First-principles data

Task: estimate the rev-vdW-DF2 result for the band of the Si-H stretch of SiH bonded to three Si (3 modes per cell) at the reacting site before the step SiHCl3(g) → SiHCl2* + Cl* (at two bonded surface atoms (bare Si and bare Si)) on otherwise H-covered Si(110) (1.3 nm² cell).
Answer: mean length of the stretching bonds 1.507 Å

Task: estimate the rev-vdW-DF2 result for the band of the Si-O stretch of OH bonded to Si (mixed with the motion of the slab's own bonds; one mode per cell) at the reacting site after the step O-Hf(C5H5)(NMe2)2* → O-HfH(C5H5)(NMe2)* + MeN=CH2 (earlier: HfCp(NMe2)3 binds at O-H and loses NMe2 as HNMe2) on Q³ α-cristobalite SiO2(101) surface (4.9 SiOH nm⁻²) (1.6 nm² surface cell) (remark: the product may have lower forms).
Answer: mean length of the stretching bonds 1.642 Å

Task: estimate the r²SCAN+rVV10 result for the band of the N-Si stretch of SiH3 bonded to N (mixed with the Si-N stretch of NH bonded to two Si; one mode per cell) at the reacting site after the step N-H* + SiH3(NiPr2) → N-SiH3* + HNiPr2 on β-Si3N4(0001) surface terminated with 6.0 NH2 and 6.0 NH per nm² (1.5 nm² surface cell) (remark: the product may have lower forms).
Answer: mean length of the stretching bonds 1.706 Å, Cartesian force constant between the bond's two atoms (along the bond) 23.1 eV/Å² and share of the named motion in the band 41 %

Task: estimate the r²SCAN+rVV10 result for the band of the free N-H stretch of weakly hydrogen-bonded NH2 bonded to Al and N (one mode per cell) at the reacting site after the step N2H4(g) → N2H3* + H* (at two bonded surface atoms (bare Al and bare N)) on clean AlN(10-10) (1.2 nm² surface cell) (remark: the product may have lower forms).
Answer: mean length of the stretching bonds 1.018 Å and Cartesian force constant between the bond's two atoms (along the bond) 38.9 eV/Å²

Q: What does rev-vdW-DF2 give for the band of the Ge-H stretch of GeH bonded to three Ge (2 modes per cell) at the reacting site after the step GeH4(g) → GeH3* + H* (at two bonded surface atoms (bare Ge and bare Ge)) on otherwise hydrogen-terminated Ge(110) surface (1.4 nm² surface cell) (remark: the product may have lower forms)?
A: The mean length of the stretching bonds is 1.560 Å.

Task: estimate the rev-vdW-DF2 result for the band of the O-H stretch of hydrogen-bonded OH bonded to two Al and Hf (2 modes per cell) at the reacting site after the step O-H* + HfI4 → O-HfI3* + HI on hydroxylated α-Al2O3(0001), with 15.3 bridging OH per nm² (1.4 nm² cell) (remark: the product may have lower forms).
Answer: mean length of the stretching bonds 1.000 Å